## orthorhombic selenium (No. 55)
DFT (PBEsol) results
remark: doubtful: it includes the strain energy of another functional's geometry
energy relative to the P3121 structure: 93.78 meV/atom

## SiO2 (P6222)
non-SCC DFTB (tight binding) results
energy relative to the P3121 structure: 3.51 meV/atom

## hexagonal titania (No. 180)
GFN1-xTB (tight binding) results
energy relative to the P3121 structure: 0.00 meV/atom